Computed values

With HSE, we obtain for a Si dangling bond (backed by two Si and one Ge) with added F near the interface of nitrided SiO2 on Si0.75Ge0.25(110) strained to Si (1.0 Å into the Si0.75Ge0.25 from interface 2) (remark: one site in one model) a total spin magnetization in charge state 0 of 0.00 Bohr magnetons, a shortest interatomic distance from the F atom to a bonded neighbour, Si, charge state 0 of 1.613 Å and a net atomic charge on the F atom from IAO population analysis, charge state 0 of -0.54 e.

With HSE, we obtain for antimony incorporated on the yttrium sublattice (Sb<sub>Y</sub>) in cubic Y<sub>2</sub>O<sub>3</sub> (space group Ia-3) (on the Y site with 6 O neighbours at a mean 2.28 Å, net spin 0 μB at charge +2 and 1 μB at charge +1) (remark: one charge is never the lowest (negative U); such values missed their lab check) a relaxation energy in charge state +2, from the equilibrium geometry of charge state +1 of 1.68 eV, a Huang–Rhys factor in charge state +2, starting from the geometry of charge state +1 of 27, an effective harmonic phonon energy of the q = +2 potential energy curve in the +2/+1 configuration coordinate diagram of 60 meV, a relaxation energy in charge state +1, from the equilibrium geometry of charge state +2 of 1.27 eV, a Huang–Rhys factor in charge state +1, starting from the geometry of charge state +2 of 24 and an effective harmonic phonon energy of the q = +1 potential energy curve in the +2/+1 configuration coordinate diagram of 48 meV.

Calculations on interstitial Mo next to a vacancy of Co in CoSi2 (space group Fm-3m) (in a hole beside the vacant site) with r²SCAN (remark: not checked against measurements) yield a formation energy relative to that of off-center Mo on Co's site of -0.32 eV, a relative formation energy of Mo (most stable site = 0) under extreme Co-rich conditions, at which a native defect forms at no energy cost of 1.22 eV, a relative formation energy of Mo (most stable site = 0) under extreme Si-rich conditions, at which a native defect forms at no energy cost of 0.28 eV and a relative formation energy of Mo (most stable site = 0) at chemical potentials midway between the two limits of 0.75 eV.

Calculations on gaseous MoO(OOSi(OSiH3)3)(OH)Br2 with ωB97X-D3(BJ) yield a dipole moment of 4.47 D.

Calculations on a C atom (bonded to N and 2 C; C-N 1.37 Å, C-C 1.40 to 1.41 Å) of intact adsorbed benzotriazole on hydroxylated anatase TiO2(001), with 4.7 terminal OH per nm² (coverage 0.78 per nm²) with HSE06 ΔSCF on r2SCAN+rVV10 geometries (remark: not checked against measurements; the real surface's full reconstruction is left out) yield a core-level C 1s binding-energy shift (relative to C bonded to N and 2 C in gaseous benzotriazole, 1.38, 1.40 and 1.41 Å from its heavy neighbours) of 0.11 eV.

With GGA-PBEsol, we obtain for ZrO<sub>2</sub> (polar orthorhombic Pca2₁) doped with Sc on 12.5% of the cation sublattice and charge-balanced by vacancies on 3.12% of O sites ((001) film at -2% biaxial strain, one quasi-random Zr28Sc4O62 cell, single domain, axis 1 the long one and 3 along the polarization as counted from fluorite) (remark: not checked against measurements; the polar phase is strongly distorted) an effective thin-film piezoelectric coefficient d<sub>33</sub>,f (substrate-clamped, along the surface normal) of 6.06 pm/V.

Calculations on α-Ga2O3 (R-3c) with Ti on 1.56% of the Ga sites (6.5×10²⁰ cm⁻³) (periodic array of neutral dopants, at the undoped r2SCAN lattice, a competing form, site symmetry 3) with r²SCAN (remark: not checked against measurements) yield a relative energy with respect to the preferred configuration with site symmetry 1 of 0.19 eV, an avg. NN bond length at the Ti atom of 2.034 Å, a d<sub>min</sub>(Ti–NN) of 1.978 Å, a longest bond length around Ti of 2.089 Å, a Ti off-centering distance of 0.02 Å and a magnetic moment per dopant atom of 0.93 Bohr magnetons.

With r²SCAN, we obtain for near-interface C_O with added H in a-SiO<sub>2</sub>/a-InGaZnO<sub>4</sub> (model 2) (1.9 Å into the amorphous InGaZnO4 from interface 1) (remark: one site in one model; includes a wider rearrangement of the stack; an unsure charge correction; the passivant doesn't stay bonded at the defect; its depth differs with its charge; not checked against measurements) an energy released on binding a free H atom, with the Fermi level at the valence-band maximum of amorphous InGaZnO<sub>4</sub> of 4.57 eV, an energy required to remove the H atom to a free atom, with the Fermi level at midgap of amorphous InGaZnO<sub>4</sub> of 3.81 eV and a detachment energy of hydrogen as a free atom when the Fermi level lies at the conduction band edge of amorphous InGaZnO<sub>4</sub> of 3.06 eV.

Calculations on the reaction Ru(C2H5)Cp(CO)2* → Ru(C2H4)Cp(CO)2* + H* on Ru(10-15) precovered with 1.8 (Cp) per nm² (1.69 nm² cell) with rev-vdW-DF2 (remark: the barrier may be far too high, as the path may not begin at the reactant's lowest pose) yield a transition-state C–H bond length for the bond being broken of 1.40 Å, a magnitude of the TS imaginary frequency with the slab atoms held fixed of 690 cm-1, a Q<sub>ads</sub>^TS (Bader, net) of -0.90 e and a ZPE correction to the forward barrier of -0.16 eV.

Calculations on the aqueous oxidation of the Si-Si bond of Si(OH)3-SiH2PH2 (a cluster model of phosphorus-doped silicon) by peracetic acid (3 further explicit waters, etchant at 1 mol/L, multistep oxidation) with PBE0-D3(BJ)/SMD//B3LYP-D4 (remark: this method missed its lab check; in ωB97M-V/SMD it lies below a neighboring minimum, so is no barrier from that side) yield a relative Gibbs energy of TS2 (hydrogen transfer, 25 °C, separated reactants as zero) of 50.9 kJ/mol.

With r2SCAN molecular dynamics, we obtain for the recoil ejection of MoCl from the surface of pristine Mo(100) after an uptake of 2.5 Cl atoms nm⁻² (kick along the outward normal to the group MoCl as a whole with ligands that it shared with its neighbours, which has 9 Mo-Mo and 1 Cl-Mo bonds to the surface and whose Mo lies 2.12 Å below the highest atom, 0.79 nm² cell at 0 K, one trajectory after a recoil of 8.093 eV) a sphere-integrated magnetic moment on the MoCl fragment after 15.98 fs of 0.00 Bohr magnetons, a sphere-integrated magnetic moment on the MoCl fragment after 33.83 fs of 2.59 Bohr magnetons, a sphere-integrated magnetic moment on the MoCl fragment after 54.13 fs of 3.20 Bohr magnetons, a sphere-integrated magnetic moment on the MoCl fragment after 77.26 fs of 3.55 Bohr magnetons, a sphere-integrated magnetic moment on the MoCl fragment after 102.59 fs of 3.81 Bohr magnetons and a sphere-integrated magnetic moment on the MoCl fragment after 137.41 fs of 3.92 Bohr magnetons.

Calculations on interstitial P in TaN (space group P-62m) (another low site, P takes a site of N and pushes that atom out, P next to 5 Ta and 3 N, host N displaced off the lattice sites, 0.19 Å from the nearest ideal N site) with r²SCAN (remark: not checked against measurements; the small cell strains the interstitial, raising its energy) yield a ΔE vs. r2SCAN ground-state site (P coordinated by 5 N + 5 Ta, off-site host N), excl. ZPE of 0.14 eV.

Calculations on a Cl atom (bonded to 2 Al of the surface) of reacted Si2Cl6 (split into Cl4Si2 (on Al and N) and 2 × Cl (on Al)) on clean AlN(10-10) (coverage 1.08 per nm²) with PBEsol ΔSCF on r2SCAN+rVV10 geometries (remark: not checked against measurements; other products may be lower) yield a Cl 2p3/2 binding energy shift relative to Cl bonded to Si in gas-phase Si<sub>2</sub>Cl<sub>6</sub> of -1.95 eV.

Calculations on palladium incorporated on the silicon sublattice (Pd<sub>Si</sub>) in 4H-SiC (4H polytype, charge -1, spin 3/2, on the hexagonal site of Si, about C3v symmetry, nucleus: Pd with 4 C at 2.08 to 2.09 Å, part of the defect and with the most spin) with DD-PBE0 on HSE06 geometries yield a site spin magnetisation (Voronoi-cell integration) of 0.976 electrons.

With HSE, we obtain for a scandium–tin defect pair (Sc<sub>Hf</sub>–Sn<sub>Hf</sub>) in baddeleyite-type HfO<sub>2</sub> (charge 0, spin 1/2, about C1 symmetry, nucleus: O with 3 Hf at 2.03 to 2.16 Å, 2.78 Å from the atom with the most spin) an isotropic ¹⁷O HFCC of -7.83 MHz, a ¹⁷O dipolar hyperfine coupling T (A∥ = a<sub>iso</sub> + 2T) of -8.43 MHz, an e²qQ/h for ¹⁷O of -1.18 MHz, a quadrupole asymmetry parameter of 0.55, a site spin magnetisation (Voronoi-cell integration) of 0.047 electrons and a s-projected spin magnetization within the atom's PAW sphere of 0.001 electrons.

With HSE06 ΔSCF on r2SCAN+rVV10 geometries, we obtain for a surface O atom (bonded to Si, and to Zn of the adsorbate; 0.5 Å below the adsorbate-free surface's top heavy atom; one of 2 alike) beside the adsorbed product of the step O-H* + O-ZnMe* → (O)2Zn* + CH4 (earlier: ZnMe2 binds at O-H and loses Me as CH4) on amorphous SiO<sub>2</sub> surface with OH at an areal density of 4.1 nm⁻² (coverage 0.69 per nm²) (remark: its lab check passed, but had no case like this; one small patch, and a learned potential made the glass; the surface is metastable, as it has a lower form; the product may have lower forms) a binding energy E<sub>b</sub> of the oxygen 1s level with respect to the vacuum level of the surface without adsorbates (calibrated to one measured line) of 536.82 eV and an O 1s relative binding energy (substrate line set to zero) of -1.35 eV.